r²SCAN+rVV10 run on antimonselite (antimony selenide), titanium interstitial (Ti_i) (remark: the spin is unsure; a lower state may be missing) finished: local magnetic moment on the Ti atom in charge state +3, within its PAW sphere = 0.81 μ_B, local magnetic moment on the Ti atom in charge state +2, within its PAW sphere = 1.20 μ_B, local magnetic moment on the Ti atom in charge state -1, within its PAW sphere = 0.75 μ_B